Computed values

A Ga atom (bonded to 4 O; 4.00 Å from the defect) at an O vacancy holding one H (charge +1; as H on metal; the missing O was bonded to 1 Ga and 2 Zn; nearest metals Ga at 1.7 Å, Zn at 2.0 Å, Ga at 3.0 Å, Zn at 3.1 Å and Ga at 3.7 Å) in low-density amorphous structure of InGaZnO₄ at 5.53 grams per cubic centimetre was studied in DFT (r2SCAN) (remark: such values missed their lab check; a learned potential made the glass), where its nuclear quadrupole coupling constant C_Q of ⁷¹Ga equals 31.8 MHz and its ηQ equals 0.60.